Computed values

When V₄Al₂CN [No. 164] is calculated with r²SCAN, the bulk modulus is 190 GPa. We ran r²SCAN on Ni₃O₄ [No. 65] and found that its bulk modulus is 168 GPa. When V₂Mo₂C₃ [No. 12] is calculated with r²SCAN, the bulk modulus is 254 GPa. When La₆Pd₁₃Zn₄ [No. 229] is calculated with r²SCAN, the bulk modulus is 106 GPa. When TaMo2 [I4/mmm] is calculated with r²SCAN+rVV10, the bulk modulus is 259 GPa. When Zr2V2C3 [C2/m] is calculated with r²SCAN, the bulk modulus is 207 GPa. We ran r²SCAN on Cu₂InO₄ [No. 88] and found that its bulk modulus is 176 GPa. We ran r²SCAN on Ca5LaPd6 [Cmmm] and found that its bulk modulus is 61 GPa. We ran r²SCAN on Ni₂Pt₃ [No. 2] and found that its bulk modulus is 227 GPa. We ran r²SCAN on Pd₁₃Hg₃ [No. 38] and found that its bulk modulus is 161 GPa. We ran r²SCAN on U3Fe2Si7 [Cmmm] and found that its bulk modulus is 128 GPa. We ran r²SCAN+rVV10 on Ag3SbTe3 [R-3] and found that its bulk modulus is 40 GPa. We ran r²SCAN on CaZr₂Ir₂ [No. 139] and found that its bulk modulus is 97 GPa. We ran r²SCAN+rVV10 on MgCr₂Se₄ [No. 227] and found that its bulk modulus is 74 GPa. When BaSrAuGe₃ [No. 69] is calculated with r²SCAN, the bulk modulus is 55 GPa. We ran r²SCAN+rVV10 on barium trisulfide (BaS₃) [No. 113] and found that its bulk modulus is 42 GPa. When Ti₃RuPd₄ [No. 123] is calculated with r²SCAN, the bulk modulus is 190 GPa. When Sr₈Rh₅ [No. 221] is calculated with r²SCAN, the bulk modulus is 38 GPa. When CsAu₃Si₂ [No. 59] is calculated with r²SCAN, the bulk modulus is 73 GPa. When BaAg₂SiS₄ [No. 23] is calculated with r²SCAN+rVV10, the bulk modulus is 52 GPa. We ran r²SCAN+rVV10 on TcIr8 [I4/mmm] and found that its bulk modulus is 387 GPa. When Hf2Se3S3 [Pm] is calculated with r²SCAN+D4, the bulk modulus is 35 GPa. We ran r²SCAN+rVV10 on NaAsS₂ [No. 14] and found that its bulk modulus is 23 GPa. We ran r²SCAN on Ba4Ru6O19 [I23] and found that its bulk modulus is 113 GPa.